First-principles data

[r²SCAN] a-InGaZnO4 at a low density of 5.53 g/cm³, In atom (with a share of the trapped electrons; neighbours O at 2.07, 2.19 and 2.23 Å; nearest metal In at 2.93 Å; 2.23 Å from the defect) at an O vacancy holding one H (charge -1; as H on metal; the missing O was bonded to 3 In and 1 Ga; nearest metals Ga at 2.0 Å, In at 2.2 Å, In at 2.3 Å, In at 2.7 Å and In at 3.0 Å) (remark: such values missed their lab check, which had only other elements; a learned potential made the glass; metals trap two of the electrons, and in HSE06 such forms are almost never as stable as charge +1): nuclear quadrupole interaction constant C_Q(¹¹⁵In) = -383 MHz, EFG asymmetry parameter η = 0.37
[rev-vdW-DF2] HfSi (Pnma), (101) surface, outer planes as cut: Hf/Si/Si/Si at depths of 0.0/0.1/0.4/1.2 Å, axes: 6.9 × 3.8 × 5.2 Å (remark: not checked against measurements): work function = 4.3 eV
[CCSD(T)//ωB97X-D3(BJ)] gaseous PtCl(CO)2, name: dicarbonylchloroplatinum (remark: not checked against measurements): vertical ionisation energy (VIE) = 8.67 eV, adiabatic ionization energy (AIE) = 8.40 eV, VEA = 2.34 eV, EA_adiab = 3.14 eV, vertical photodetachment energy of the anion = 3.99 eV
[r2SCAN+rVV10//rev-vdW-DF2] dissociation of Ti(CH3C(CH2)CH3)Cl3* into TiCl3* and CH3C(CH2)CH3* on Al-terminated γ-TiAl(110) (remark: the same calculation in rev-vdW-DF2 missed its lab check; the slab's lower magnetic state isn't used): barrier height from the adsorbed reactant to the transition state = 0.41 eV